Calculated properties

We ran DFT-r2SCAN on the (010) surface of InAl3P3As in Cm (4.0 Å film) and found that its surface energy γ is 0.72 J/m².

We ran DFT-PBEsol on the (11-20) surface plane of InZnPtBa in R3m (4.5 Å film) and found that its surface energy γ is 0.76 J/m².

We ran HSEsol on the (10-10) surface plane of Cd₃SSe₂ in P6₃mc (11.0 Å film) (remark: doubtful: it includes the strain energy of another functional's geometry) and found that its surface energy γ is 0.34 J/m².

We ran DFT-HSE06 on the (101) surface plane of AlTa₂ in I4/mcm (13.9 Å film) (remark: doubtful: it includes the strain energy of another functional's geometry) and found that its surface energy γ is 2.60 J/m².

We ran r2SCAN+rVV10 on the (100) surface plane of MoTi₄HfN₆ in C2/m (9.1 Å film) and found that its surface energy γ is 2.95 J/m².

We ran SOGGA on the (110) surface plane of NiPt₃Fe₄ in P4/mmm (5.6 Å film) (remark: doubtful: it includes the strain energy of another functional's geometry) and found that its surface energy γ is 2.68 J/m².

We ran DFT-r2SCAN on the (010) surface of Sr2Pd2Ga in C2/c (11.9 Å film) and found that its surface energy γ is 0.89 J/m².

We ran DFT-HSE06 on the (100) surface plane of Pd₃Pt in I4/mmm (3.9 Å film) (remark: doubtful: it includes the strain energy of another functional's geometry) and found that its surface energy γ is 1.58 J/m².

We ran DFT-r2SCAN on the (110) surface plane of Sn₄NiLa₂ in Amm2 (4.8 Å film) and found that its surface energy γ is 0.97 J/m².

We ran DFT-HSE06 on the (010) surface of Y2Cu2Ga in C2/c (8.1 Å film) (remark: doubtful: it includes the strain energy of another functional's geometry) and found that its surface energy γ is 1.31 J/m².

We ran DFT-r2SCAN on the (100) surface plane of Na₂KP in Pmmn (9.8 Å film) and found that its surface energy γ is 0.48 J/m².

We ran DFT (LDA) on the (101) surface of ScNi2Ge3 in I4/mmm (7.7 Å film) (remark: doubtful: it includes the strain energy of another functional's geometry) and found that its surface energy γ is 1.72 J/m².

When the (10-11) surface plane of Co₆V₇ in R-3m (8.0 Å film) is calculated with DFT (LDA) (remark: doubtful: it includes the strain energy of another functional's geometry), the surface energy γ is 3.49 J/m².

We ran DFT-PBEsol on the (110) surface plane of Al₄NiPtRu₂ in P4mm (4.3 Å film) and found that its surface energy γ is 2.17 J/m².

When the (100) surface plane of Al₈Ti in I4/mmm (8.6 Å film) is calculated with DFT (LDA), the surface energy γ is 1.21 J/m².

When the (100) surface plane of CuGdO₃ in Pnma (6.2 Å film) is calculated with DFT-r2SCAN, the surface energy γ is 1.12 J/m².